When the F–Br pair (neutral atoms, isolated) (spin-polarized (unrestricted), lowest state found) is calculated with scalar-relativistic r2SCAN, the ⟨S²⟩ value at R = 0.45 Å is 0.50, the ⟨S²⟩ value at R = 0.5 Å is 2.00, the ⟨S²⟩ value at R = 0.6 Å is 0.00, the ⟨S²⟩ value at R = 0.7 Å is 0.00, the ⟨S²⟩ value at R = 0.8 Å is 0.00 and the ⟨S²⟩ value at R = 0.9 Å is 0.00.

We ran scalar-relativistic r2SCAN on an isolated pair of neutral Si and Fe atoms (lowest electronic state found, spin-unrestricted) and found that its ⟨S²⟩ value at R = 0.2 Å is 2.01, its ⟨S²⟩ value at R = 0.25 Å is 2.01, its ⟨S²⟩ value at R = 0.3 Å is 0.00, its ⟨S²⟩ value at R = 0.35 Å is 0.00, its ⟨S²⟩ value at R = 0.4 Å is 0.00 and its ⟨S²⟩ value at R = 0.45 Å is 0.00.

We ran scalar-relativistic r2SCAN on an isolated pair of neutral Rh and Pd atoms (lowest electronic state found, spin-unrestricted) and found that its ⟨S²⟩ value at R = 0.35 Å is 8.76, its ⟨S²⟩ value at R = 0.4 Å is 3.78, its ⟨S²⟩ value at R = 0.45 Å is 8.89, its ⟨S²⟩ value at R = 0.5 Å is 2.19, its ⟨S²⟩ value at R = 0.6 Å is 1.28 and its ⟨S²⟩ value at R = 0.7 Å is 1.79.

We ran scalar-relativistic r2SCAN on the Se–Pt pair (neutral atoms, isolated) (spin-polarized (unrestricted), lowest state found) and found that its ⟨S²⟩ value at R = 1.4 Å is 2.02, its ⟨S²⟩ value at R = 1.5 Å is 2.02, its ⟨S²⟩ value at R = 1.6 Å is 2.02, its ⟨S²⟩ value at R = 1.8 Å is 2.02 and its ⟨S²⟩ value at R = 2 Å is 2.02.

When the K–Ag pair (neutral atoms, isolated) (spin-polarized (unrestricted), lowest state found) is calculated with scalar-relativistic r2SCAN, the ⟨S²⟩ value at R = 0.25 Å is 0.00, the ⟨S²⟩ value at R = 0.3 Å is 0.00, the ⟨S²⟩ value at R = 0.35 Å is 2.01, the ⟨S²⟩ value at R = 0.4 Å is 1.01, the ⟨S²⟩ value at R = 0.45 Å is 1.00 and the ⟨S²⟩ value at R = 0.5 Å is 2.01.

We ran scalar-relativistic r2SCAN on the Na–Pt pair (neutral atoms, isolated) (spin-polarized (unrestricted), lowest state found) and found that its ⟨S²⟩ value at R = 2 Å is 0.76 and its ⟨S²⟩ value at R = 2.2 Å is 0.76.

When the Li–Al pair (neutral atoms, isolated) (spin-polarized (unrestricted), lowest state found) is calculated with scalar-relativistic r2SCAN, the ⟨S²⟩ value at R = 0.05 Å is 2.01, the ⟨S²⟩ value at R = 0.07 Å is 2.01, the ⟨S²⟩ value at R = 0.1 Å is 2.01, the ⟨S²⟩ value at R = 0.125 Å is 2.01, the ⟨S²⟩ value at R = 0.15 Å is 2.01 and the ⟨S²⟩ value at R = 0.2 Å is 2.02.

When the Be–Ar pair (neutral atoms, isolated) (spin-polarized (unrestricted), lowest state found) is calculated with scalar-relativistic r2SCAN, the ⟨S²⟩ value at R = 1.3 Å is 0.00, the ⟨S²⟩ value at R = 1.4 Å is 0.00, the ⟨S²⟩ value at R = 1.5 Å is 0.00, the ⟨S²⟩ value at R = 1.6 Å is 0.00, the ⟨S²⟩ value at R = 1.8 Å is 0.00 and the ⟨S²⟩ value at R = 2 Å is 0.00.

When the Al–Ar pair (neutral atoms, isolated) (spin-polarized (unrestricted), lowest state found) is calculated with scalar-relativistic r2SCAN, the ⟨S²⟩ value at R = 0.4 Å is 0.77, the ⟨S²⟩ value at R = 0.45 Å is 3.76, the ⟨S²⟩ value at R = 0.5 Å is 3.76, the ⟨S²⟩ value at R = 0.6 Å is 0.75, the ⟨S²⟩ value at R = 0.7 Å is 0.75 and the ⟨S²⟩ value at R = 0.8 Å is 0.75.

When the F–Si pair (neutral atoms, isolated) (spin-polarized (unrestricted), lowest state found) is calculated with scalar-relativistic r2SCAN, the ⟨S²⟩ value at R = 0.1 Å is 3.75, the ⟨S²⟩ value at R = 0.125 Å is 3.75, the ⟨S²⟩ value at R = 0.15 Å is 0.75, the ⟨S²⟩ value at R = 0.2 Å is 0.76, the ⟨S²⟩ value at R = 0.25 Å is 0.76 and the ⟨S²⟩ value at R = 0.3 Å is 0.77.

When the Se–Au pair (neutral atoms, isolated) (spin-polarized (unrestricted), lowest state found) is calculated with scalar-relativistic r2SCAN, the ⟨S²⟩ value at R = 0.8 Å is 0.75, the ⟨S²⟩ value at R = 0.9 Å is 0.75, the ⟨S²⟩ value at R = 1 Å is 0.75, the ⟨S²⟩ value at R = 1.1 Å is 0.75, the ⟨S²⟩ value at R = 1.2 Å is 0.75 and the ⟨S²⟩ value at R = 1.3 Å is 0.76.

When the Ru–Ir pair (neutral atoms, isolated) (spin-polarized (unrestricted), lowest state found) is calculated with scalar-relativistic r2SCAN, the ⟨S²⟩ value at R = 1.5 Å is 0.75, the ⟨S²⟩ value at R = 1.6 Å is 0.76, the ⟨S²⟩ value at R = 1.8 Å is 1.29 and the ⟨S²⟩ value at R = 2 Å is 8.80.

When the K–Mn pair (neutral atoms, isolated) (spin-polarized (unrestricted), lowest state found) is calculated with scalar-relativistic r2SCAN, the ⟨S²⟩ value at R = 1.8 Å is 6.14, the ⟨S²⟩ value at R = 2 Å is 6.23, the ⟨S²⟩ value at R = 2.2 Å is 6.32, the ⟨S²⟩ value at R = 2.4 Å is 6.42, the ⟨S²⟩ value at R = 2.6 Å is 6.51 and the ⟨S²⟩ value at R = 2.8 Å is 6.59.

We ran scalar-relativistic r2SCAN on an isolated pair of neutral As and Sb atoms (lowest electronic state found, spin-unrestricted) and found that its ⟨S²⟩ value at R = 0.3 Å is 0.00, its ⟨S²⟩ value at R = 0.35 Å is 0.00, its ⟨S²⟩ value at R = 0.4 Å is 2.00, its ⟨S²⟩ value at R = 0.45 Å is 6.00, its ⟨S²⟩ value at R = 0.5 Å is 1.02 and its ⟨S²⟩ value at R = 0.6 Å is 2.01.

When an isolated pair of neutral K and Tc atoms (lowest electronic state found, spin-unrestricted) is calculated with scalar-relativistic r2SCAN, the ⟨S²⟩ value at R = 0.25 Å is 2.15, the ⟨S²⟩ value at R = 0.3 Å is 6.01, the ⟨S²⟩ value at R = 0.35 Å is 6.00, the ⟨S²⟩ value at R = 0.4 Å is 2.02, the ⟨S²⟩ value at R = 0.45 Å is 0.00 and the ⟨S²⟩ value at R = 0.5 Å is 0.00.

When the Ca–Bi pair (neutral atoms, isolated) (spin-polarized (unrestricted), lowest state found) is calculated with scalar-relativistic r2SCAN, the ⟨S²⟩ value at R = 2.2 Å is 0.76, the ⟨S²⟩ value at R = 2.4 Å is 0.87 and the ⟨S²⟩ value at R = 2.6 Å is 0.90.

When the Sr–Mo pair (neutral atoms, isolated) (spin-polarized (unrestricted), lowest state found) is calculated with scalar-relativistic r2SCAN, the ⟨S²⟩ value at R = 0.3 Å is 1.00, the ⟨S²⟩ value at R = 0.4 Å is 2.00, the ⟨S²⟩ value at R = 0.45 Å is 0.00, the ⟨S²⟩ value at R = 0.5 Å is 0.00, the ⟨S²⟩ value at R = 0.6 Å is 0.00 and the ⟨S²⟩ value at R = 0.7 Å is 0.00.

We ran scalar-relativistic r2SCAN on the Ne–Pt pair (neutral atoms, isolated) (spin-polarized (unrestricted), lowest state found) and found that its ⟨S²⟩ value at R = 2 Å is 2.00, its ⟨S²⟩ value at R = 2.2 Å is 2.00, its ⟨S²⟩ value at R = 2.4 Å is 2.00, its ⟨S²⟩ value at R = 2.6 Å is 2.00 and its ⟨S²⟩ value at R = 2.8 Å is 2.00.

When the Li–K pair (neutral atoms, isolated) (spin-polarized (unrestricted), lowest state found) is calculated with scalar-relativistic r2SCAN, the ⟨S²⟩ value at R = 0.6 Å is 2.00, the ⟨S²⟩ value at R = 0.7 Å is 0.00, the ⟨S²⟩ value at R = 0.8 Å is 0.00, the ⟨S²⟩ value at R = 0.9 Å is 0.00, the ⟨S²⟩ value at R = 1 Å is 0.00 and the ⟨S²⟩ value at R = 1.1 Å is 0.00.

When the Co–Hg pair (neutral atoms, isolated) (spin-polarized (unrestricted), lowest state found) is calculated with scalar-relativistic r2SCAN, the ⟨S²⟩ value at R = 2.4 Å is 3.78.

We ran scalar-relativistic r2SCAN on the He–Tl pair (neutral atoms, isolated) (spin-polarized (unrestricted), lowest state found) and found that its ⟨S²⟩ value at R = 0.8 Å is 0.75, its ⟨S²⟩ value at R = 0.9 Å is 0.75, its ⟨S²⟩ value at R = 1 Å is 0.75, its ⟨S²⟩ value at R = 1.1 Å is 0.75, its ⟨S²⟩ value at R = 1.2 Å is 0.75 and its ⟨S²⟩ value at R = 1.3 Å is 0.75.

When an isolated pair of neutral Zr atoms (lowest electronic state found, spin-unrestricted) is calculated with scalar-relativistic r2SCAN, the ⟨S²⟩ value at R = 1.4 Å is 1.01, the ⟨S²⟩ value at R = 1.5 Å is 1.01, the ⟨S²⟩ value at R = 1.6 Å is 1.01, the ⟨S²⟩ value at R = 1.8 Å is 1.01, the ⟨S²⟩ value at R = 2 Å is 2.01 and the ⟨S²⟩ value at R = 2.2 Å is 2.01.

When an isolated pair of neutral Mn and Co atoms (lowest electronic state found, spin-unrestricted) is calculated with scalar-relativistic r2SCAN, the ⟨S²⟩ value at R = 2 Å is 12.18.

When the F–Tl pair (neutral atoms, isolated) (spin-polarized (unrestricted), lowest state found) is calculated with scalar-relativistic r2SCAN, the ⟨S²⟩ value at R = 0.6 Å is 2.00, the ⟨S²⟩ value at R = 0.7 Å is 2.01, the ⟨S²⟩ value at R = 0.8 Å is 2.01, the ⟨S²⟩ value at R = 0.9 Å is 2.01, the ⟨S²⟩ value at R = 1 Å is 2.01 and the ⟨S²⟩ value at R = 1.1 Å is 2.00.